{"compound": "bare Si(100), with buckled dimers (p(2×2))", "system": "surface Si atom (bonded to 3 Si, and to Si of the adsorbate; 0.2 Å below the adsorbate-free surface's top heavy atom) beside the adsorbed product of the step SiMe3(NMe2) → SiMe3* + NMe2*, coverage 0.85 per nm²", "method": "HSE06 ΔSCF on r2SCAN+rVV10 geometries", "remark": "its lab check passed, but had no case like this; the product may have lower forms", "Si 2p3/2 binding energy (referenced to the vacuum level of the adsorbate-free surface, calibrated to one measured line) [eV]": 104.25, "XPS chemical shift of Si 2p3/2 from the substrate component [eV]": -0.04}